DFT results

## (100) surface of α-PbO2-type (Pbcn) GeO2, clean, best (lowest-energy) termination found
r²SCAN+rVV10 results
remark: not checked against measurements
γ_surf: 2.10 J m⁻²

## (001) surface of β (C2/m) Ga2O3, clean, best (lowest-energy) termination found
r²SCAN+rVV10 results
remark: not checked against measurements
γ_surf: 1.87 J m⁻²